GGA-PBEsol run on Al-site Ni at the [1-10] symmetric tilt Σ3 (112) grain boundary in CsCl-type NiAl, antisite areal density 1/0.80 nm⁻² (remark: not checked against measurements) finished: energy of the solute at its most stable segregation site minus that on a substitutional site in bulk NiAl = -0.43 eV